[r2SCAN] RbKAlF5 [No. 47], O(F) (2-fold site), sublattice concentration 1/20: net spin moment of the cell = 1 μB, largest spin moment on one atom = 0.781 μB
[r2SCAN+SOC] CaMgAu2 [No. 166], (11-20) surface, 4.7-Å-thick slab: work function = 2.99 eV
[PBEsol] WMoCr [P3m1]: formation energy = 0.06 eV per atom
[PBEsol] LaTiO3 [C2/m], (001) surface, 17.5 Å film: density of states within about 0.2 eV of the Fermi level = 0.338 states/eV per atom
[rev-vdW-DF2] TiV8Mo3 [No. 156], Pb(Mo) (next to 3 Mo, 1 Ti and 12 V), sublattice concentration 1/9 (remark: doubtful: it includes the strain energy of another functional's geometry): substitution energy = 1.30 eV
[r2SCAN] AgZn4 [C2/m]: lattice constant a = 8.703 Å, lattice constant b = 3.871 Å, lattice constant c = 6.154 Å
[GFN1-xTB (tight binding)] Ge7SiC4 [P3m1], neutral Ge-on-C antisite (site 1 of 4), 36-atom cell: density of states within about 0.4 eV of the Fermi level = 0.177 states/eV per atom
[HSE06] CaZr2TeO8 [Cmmm]: calculated widest gap near the Fermi level = 4.039 eV, calculated gap between filled and empty levels = 4.039 eV
[HSE06] Ba3Ga2Si4 [No. 12], (110) surface, 7.9-Å-thick slab: calculated band gap = 0.00 eV
[HSE06] V2OH2F2 [No. 15]: magnetic moment = 0.57 μB per atom
[HSE06] α-V2O5 [No. 59], Re(V), sublattice concentration 1/8 (remark: doubtful): calculated widest gap near the Fermi level = 1.587 eV; vs measured: undoped V2O5 (Pmmn): band gap 2.17 eV
[PET-MAD-S 1.6 (machine-learned potential)] Cd4Hg2S3Se3 [No. 25], As(Se) (site 1 of 3), sublattice concentration 1/6: substitution energy = 1.99 eV